First-principles data

Mo3V4 (0001) (R-3m), film thickness 12.4 Å
functional: DFT-r2SCAN
surface energy σ: 3.16 J/m²